* BiSb$_{3}$Te$_{6}$ (space group R$\bar{3}$m), vanadium replacing Sb, at the defect's most favorable μ limit: r2SCAN+rVV10 with HSE06 band edges formation energy (E$_{F}$ = E$_{g}$/2) 0.53 eV